Simulation summary

[r2SCAN+rVV10] a bilayer of α-In2Se3 (fourfold side up) on α-In2Se3 (fourfold side down) with its upper layer shifted 5/12 of the cell's long diagonal from AbBcA AcBbA stacking, under a vertical pressure of 0.5 GPa, sites lettered from the bottom, anions in capitals, AbBcA BaCcB is at 1/3 (remark: not checked against measurements; a layer's own planes slip at some shifts, so it may keep its form only by symmetry): energy (enthalpy) relative to AbBcA BaCcB stacking = 13.63 meV per unit cell, vertical separation between the closest atomic planes of neighboring layers = 3.023 Å, out-of-plane potential difference (top minus bottom, in vacuum) = 25.8 mV